DFT results

[r2SCAN meta-GGA] amorphous phase of InGaZnO4 (3 K/ps quench), O atom (bonded to 1 In, 1 Ga and 1 Zn at 1.81 to 2.18 Å), defect-free, melt-quenched sample 2 (remark: such values missed their lab check; a learned potential made the glass; the sign means little, as η is near 1): NQCC C_Q for ¹⁷O = 3.19 MHz, quadrupole asymmetry parameter η = 0.91